{"compound": "interstitial H near the interface of SiO2 on the polar faces of 4H-SiC (model 3)", "system": "1.7 Å into the 4H-SiC from interface 1, the Si face, (0001), of 4H-SiC against SiO2, bonded to 1 C at charge +1, bonded to 3 Si at charge -1", "method": "HISS", "remark": "one site in one model; the same calculation in HSE06 missed its lab check", "effective correlation energy U (charge 0) [eV]": -1.02}